Simulation summary

Formula; Symmetry; Functional; Remark; Alloy formation enthalpy from the P4/mmm parent compounds Pd2AuZn and Pt2AuZn [meV/atom]
tetragonal Pd3PtAu2Zn2; I4mm, tetragonal; HSE03+SOC; doubtful: it includes the strain energy of another functional's geometry; -1.395